DFT results

| crystal | symmetry | system | method | remark | result |
|---|---|---|---|---|---|
| SnNb(PO4)3 | R3c | (11-20) surface, ending in 4 O over P and 2 P, from the bulk band edges | HSE06 hybrid DFT | - | electron affinity χ 7.10 eV |
| NdPO4 | P6222 | (10-10) surface, ending in 2 O over 2 O and Nd2P2, from the bulk band edges | HSE06 hybrid DFT | 4f levels left out | ionisation energy 8.62 eV |
| La$_6$ZnGe$_2$S$_{14}$ | P3, No. 143 | (11-20) surface, top layer La, then La and S, from the bulk band edges | r2SCAN meta-GGA | - | electron affinity χ 2.14 eV |
| Rb$_2$SbB$_3$O$_8$ | P2$_1$/c, No. 14 | Ba substitutional on Rb (BaRb), 4e Wyckoff site, (x, y, z) = (0.21, 0.1, 0.42) | HSE06 hybrid DFT | - | transition level (+1/-1) above E$_v$ 4.09 eV; transition level (+1/-1) below E$_c$ 1.58 eV |
| hafnium orthosilicate (HfSiO$_4$) | I4$_1$/amd, No. 141 | Al-H pair (Al$_{Si}$–H$_{i}$) | PBE0 | - | pairing energy (energy cost of separating the pair) for Al$_{Si}^{0}$ + H$_{i}^{+1}$ ⇌ (Al$_{Si}$-H$_{i}$)$^{+1}$ 0.45 eV; pairing energy (energy cost of separating the pair) for Al$_{Si}^{-1}$ + H$_{i}^{+1}$ ⇌ (Al$_{Si}$-H$_{i}$)$^{0}$ 0.83 eV; pairing energy (energy cost of separating the pair) for Al$_{Si}^{-1}$ + H$_{i}^{-1}$ ⇌ (Al$_{Si}$-H$_{i}$)$^{-2}$ -0.26 eV |
| Cu2O | Pn-3m | Mg on Cu's site | HSE06 hybrid DFT | the host may rearrange around Mg_Cu(-1) | spin magnetic moment in the -1 charge state 0 Bohr magnetons |
| β-barium orthotitanate | - | Al substitutional on Ti (AlTi) | HSE06 hybrid DFT | - | full width at half maximum of the emission band at 300 K for electron capture at charge 0 0.69 eV |
| BaBiO(BO3) | Pnma | Ba migration by the vacancy mechanism, charge: 2, path: the easiest | r2SCAN on a learned potential's paths | - | migration energy barrier 2.52 eV |